Computed values

With r²SCAN+rVV10, we obtain for ZrCp(NMe2)3 adsorbed on amorphous SiO2 with 4.1 Si-CH3 per nm² (intact molecule, surface coverage 0.69 nm^-2) (remark: one small patch, and a learned potential made the glass) a shortest nonbonded distance from adsorbate Zr to surface H of 3.30 Å, a largest change in Zr-C bond length on adsorption of 0.042 Å and a largest change in Zr-N bond length on adsorption of -0.011 Å.
With r²SCAN+rVV10, we obtain for ZrCl₄ on H-terminated 4H-SiC(0001), all top-layer Si dangling bonds capped by H (intact molecule, surface coverage 1.02 nm^-2) a shortest nonbonded distance from adsorbate Zr to surface H of 3.37 Å and a largest change in Zr-Cl bond length on adsorption of 0.002 Å.